First-principles data

Within r2SCAN, HgZn3S4 [P-43m] (at 300 K) is found to have a heat-carrier mean free path (median) of 18 nm, a v$_{median}$ of heat-carrying phonons of 1.8 km/s and a median phonon lifetime (heat-carrying modes) of 11 ps.

Conduction electrons in C$_2$H$_8$Li$_2$N$_{10}$O$_3$ [P$\bar{1}$, No. 2] was studied in r2SCAN + spin-orbit coupling (remark: The electrons are so heavy that they may hop rather than move in bands, which the calculation assumes), where its thermopower S with 1e+18 carriers/cm³ at 300 K equals -682 μV/K, its thermopower S with 1e+19 carriers/cm³ at 300 K equals -484 μV/K, its thermopower S with 1e+20 carriers/cm³ at 300 K equals -285 μV/K and its thermopower S with 1e+21 carriers/cm³ at 300 K equals -83 μV/K.

Within r2SCAN, Ag5MgSbO6 [P-31c] is found to have an average energy of the polar longitudinal-optic modes of 41 meV.

Conduction electrons in NdBi$_2$O$_4$I [P4/mmm, No. 123] was studied in HSE06, where its thermopower S with 1e+18 carriers/cm³ at 300 K equals -321 μV/K, its thermopower S with 1e+19 carriers/cm³ at 300 K equals -142 μV/K and its thermopower S with 1e+20 carriers/cm³ at 300 K equals -39 μV/K.